DFT results

| Formula | Symmetry | Case | Theory | Remark | Result |
|---|---|---|---|---|---|
| PdNi5(11-20) slab | P-6m2 | 5.1-Å-thick slab | DFT-r2SCAN | - | DOS within ~0.2 eV of EF 0.912 states/eV per atom; spin polarization ratio near the Fermi energy -64.41 %; largest local spin magnetic moment μ_spin 1.018 μB |
| HfMoGe | Pnma | - | DFT-r2SCAN | - | DOS within ~0.4 eV of EF 0.416 states/eV per atom |
| KCrS2 (potassium chromium disulfide) | P-3m1 | (11-20) surface plane, 7.2-Å-thick slab | DFT-HSE06 | - | largest local spin magnetic moment μ_spin 2.872 μB |
| MoRuNi | P21/m | - | DFT-HSE06 | - | calculated E_gap 0.00 eV |
| Pt5SnP | P4/mmm | - | r²SCAN-L | - | DOS within ~0.4 eV of EF 0.372 states/eV per atom |
| AsP5 | - | Sb(P) center (site 2 of 5) in a sheet, sublattice concentration 1/25 | DFT-r2SCAN | - | cell parameter a 3.367 Å; b-axis lattice constant 14.39 Å; thickness excluding van der Waals radii 3.187 Å; mean distance between the dopant and its 3 nearest neighbours 2.558 Å; areal strain based on area per atom 1.124 % |
| Ti3RuPd4(110) slab | P4/mmm | 11.2-Å-thick slab | BEEF-vdW | doubtful: it includes the strain energy of another functional's geometry | surface energy 1.68 J/m^2 |
| Ti3Ni2Si4(001) slab | C2/m | 20.4-Å-thick slab | AM05 | doubtful: it includes the strain energy of another functional's geometry | surface energy 1.79 J/m^2 |
| Nb2PtGa3 | P63/mmc | neutral V(Pt) center, 36-atom simulation cell | DFT (LDA) | - | DOS within ~0.4 eV of EF 0.427 states/eV per atom |
| Ta3TiC3Si | Cm | - | MN15-L | - | DOS within ~0.4 eV of EF 0.303 states/eV per atom |
| SnC7 | P-43m | - | DFT-PBEsol | - | HV (empirical estimate) 30.86 GPa; polycrystalline longitudinal sound velocity 10.26 km s⁻¹; polycrystalline transverse sound velocity 6.219 km s⁻¹; Debye temperature from elastic wave velocities 1025 K |
| beta-RbCrCl3(100) slab | C2/m | 6.0-Å-thick slab | HISS | not the ground state; doubtful: it includes the strain energy of another functional's geometry | surface energy 0.11 J/m^2 |
| Ga4Al4N7P | Cm | neutral V(Al) center (site 2 of 4), 32-atom simulation cell | optB88-vdW | doubtful: a label or description may not fit the structure that was computed | total magnetic moment per cell 0.375 μB; largest local spin magnetic moment μ_spin 0.230 μB |
| delafossite ScCuO2 | R-3m | Te substituting for Sc, 1 in 7 | PBEsol+U | - | total magnetic moment per cell 1 μB; largest local spin magnetic moment μ_spin 0.205 μB |
| Ga2Al | P4/mmm | (001) surface, 18.4 Å film | GAM | doubtful | work function φ 4.07 eV |
| Y2Pt6P | C2/m | neutral Pt interstitial, 36-atom cell | DFT-HSE06 | - | DOS within ~0.4 eV of EF 0.297 states/eV per atom |
| Ag2Mo2O7 (disilver dimolybdate) | P-1 | Mn(Ag) center (5-fold site), sublattice concentration 1/8 | DFT-PBEsol | doubtful: the moment doesn't fit the electron count, so bands are partly filled on this k-mesh | total magnetic moment per cell 4.869 μB; largest local spin magnetic moment μ_spin 3.897 μB |
| Co4Ni | Immm | (010) surface, 3.5 Å film | HSE12s | doubtful: the cells may be in different spin or electronic states, so their differences needn't come from the stated change | net spin moment 1.97 μB/atom |
| Nb2WReSe8 | Pmm2 | neutral Re(Nb) center (site 2 of 2), 24-atom simulation cell | HSE12 | - | total magnetic moment per cell 0.877 μB; largest local spin magnetic moment μ_spin 0.228 μB |
| Ga3Al2NP4(010) slab | Cm | 5.6-Å-thick slab | DFT (LDA) | - | electron affinity (EA) 5.04 eV |
| Sc4CSn2(001) slab | I4/mmm | 22.2-Å-thick slab | rVV10 | doubtful: it includes the strain energy of another functional's geometry | surface energy 0.75 J/m^2 |
| Rh5Cu(010) slab | C2/m | 3.8-Å-thick slab | DFT-HSE06 | - | calculated E_gap 0.00 eV |
| Hf2Sn2S7Se | Pm | Bi(Sn) center (next to 4 S and 2 Se), sublattice concentration 1/4 | r²SCAN+D3(BJ) | - | cell parameter a 6.473 Å; b-axis lattice constant 3.675 Å; cell length c 11.98 Å; mean distance between the dopant and its 6 nearest neighbours 2.718 Å; atomic volume change ΔΩ/Ω0 1.326 % |
| BiSbSSeTe | C2/m | - | rev-vdW-DF2 | - | ΔEf -0.32 eV atom⁻¹ |
| Y3ScSb3Te | Amm2 | - | DFT-HSE06 | doubtful: it includes the strain energy of another functional's geometry | ΔEf -1.40 eV atom⁻¹ |
| Ga6NP5 | P3m1 | neutral V(P) center (site 5 of 5), 48-atom simulation cell | HISS | doubtful | total magnetic moment per cell 1 μB |
| Sn2Ge3C(11-20) slab | P3m1 | 7.9-Å-thick slab | DFT-PBEsol | - | DOS within ~0.2 eV of EF 0.237 states/eV per atom |
| ZrS2 | - | V substituting for Zr in a sheet, 11.1% V | DFT-HSE06 | doubtful | ionization potential 6.91 eV |
| ZnIrF6 | R-3 | Sb(Ir) center, sublattice concentration 1/4 | SOGGA | - | calculated largest Eg near the Fermi energy 0.878 eV; calculated ε(lowest unoccupied) − ε(highest occupied) 0.000 eV |
| AgRh5Co6Al4 | Cm | - | DFT-r2SCAN | doubtful: it relaxed to a cell whose proportions differ from the given one's by over 8% | mean atomic volume 12.9 Å³/atom |
| Y3LuN2Bi2 | Imma | - | DFT-PBEsol | - | DOS within ~0.4 eV of EF 0.137 states/eV per atom; excess enthalpy over a mechanical mixture of P4/nmm Y2NBi and P4/nmm Lu2NBi 16.67 meV/atom |
| WTiO4 | P21 | - | MACE-MPA-0 (machine-learned potential) | - | lowest optical-branch frequency at the BZ center (negative for an imaginary mode) 88.83 cm^-1 |